Simulation summary

| Compound | Space group | Case | Method | Remark | a_iso(⁴⁵Sc) [MHz] | (A∥ − a_iso)/2 for the ⁴⁵Sc nucleus [MHz] |
|---|---|---|---|---|---|---|
| wurtzite aluminium nitride | P6₃mc | Sc-vacancy pair (Sc_Al–Va_N), charge 0, spin 1/2, about Cs symmetry, nucleus: Sc with 4 N at 2.08 to 2.88 Å, part of the defect and with the most spin | PBEsol on HSE06 geometries | transition-metal guests' couplings missed their lab check; the orbital term is left out, and may be large | 3.43 | 27.2 |
| baddeleyite-type hafnium dioxide | - | Sc-Si pair (Sc_Hf–Si_Hf), charge -2, spin 1/2, about C1 symmetry, nucleus: Sc with 7 O at 2.05 to 2.31 Å, part of the defect, 2.88 Å from the atom with the most spin | r²SCAN on HSE06 geometries | transition-metal guests' couplings missed their lab check | 6.60 | 0.76 |
| tetragonal strontium titanium oxide | I4/mcm | Na-Sc pair (Na_Sr–Sc_Ti), charge -1, spin 1/2, about C1 symmetry, nucleus: Sc with 6 O at 2.03 to 2.09 Å, part of the defect, 4.32 Å from the atom with the most spin | DD-PBE0 on HSE06 geometries | transition-metal guests' couplings missed their lab check; this charge is never the stable one; some of the distortion may be the host's own | 2.33 | 1.37 |
| 4H-SiC | P63mc | Sc on Si's site next to vanadium (V, which isn't a vacancy) on Si's site, 4H polytype, charge -1, spin 1/2, on the quasi-cubic site of Si and the quasi-cubic site of Si, about C1 symmetry, nucleus: Sc with 4 C at 2.10 to 2.14 Å, part of the defect, 3.09 Å from the atom with the most spin | r²SCAN on HSE06 geometries | transition-metal guests' couplings missed their lab check | -16.7 | -2.08 |
| magnesia | Fm-3m | Sc-vacancy pair (Sc_Mg–Va_Mg), charge 0, spin 1/2, about Cs symmetry, nucleus: Sc with 6 O at 2.03 to 2.18 Å, part of the defect, 4.59 Å from the atom with the most spin | PBEsol on HSE06 geometries | transition-metal guests' couplings missed their lab check; HSE06, which gave the structure, may spread the hole too far | -0.25 | 0.27 |
| HfZrO4 | Pc | Sc on Hf's site next to Ta on Hf's site, polar orthorhombic phase, Hf and Zr in alternate (001) planes, charge -1, spin 1/2, about C1 symmetry, nucleus: Sc with 7 O at 2.07 to 2.39 Å, part of the defect, 3.52 Å from the atom with the most spin | HSE06 hybrid DFT | transition-metal guests' couplings missed their lab check | -0.62 | 0.33 |